Calculated properties

Compound & Case & Functional & Remark & Transition-state energy relative to the separated reactants [eV] & Activation energy from the adsorbed state [eV] \\
\hline
amorphous Al2O3 with 7.2 OH per nm² & reaction [C4H9O3P]H* + MoOCl4 → [C4H9O3P]MoOCl3* + HCl at a full inhibitor layer of butylphosphonic acid (bound by BuPO3H2 + OH* → PC4H10O3* + H2O; 5.4 per nm²), less one molecule per cell,, 1.11 nm² cell & r2SCAN+rVV10 & not checked against measurements; one patch of a glass that a learned potential made; the reference layer relaxed to a lower form; the slab has a lower form & 0.27 & 1.27 \\
amorphous SiO2 with 4.1 OH per nm² & reaction O-H* + Hf(NEtMe)4 → O-Hf(NEtMe)3* + HNEtMe (Hf(NEtMe)4 = tetrakis(ethylmethylamido)hafnium) at a full inhibitor layer of (dimethylamino)trimethylsilane (bound by SiMe3(NMe2) + H* → SiC3H9* + C2H7N; 2.8 per nm²), 1.45 nm² cell & HSE06-D3(BJ)//r2SCAN+rVV10 & not checked against measurements; an unconfirmed saddle; one patch of a glass that a learned potential made; the slab has a lower form & 1.20 & 1.97 \\